DFT results

crystal	space group	theory	states at the Fermi level [per eV per atom]
orthorhombic TaNb$_4$B$_6$	Cmmm	r²SCAN	0.26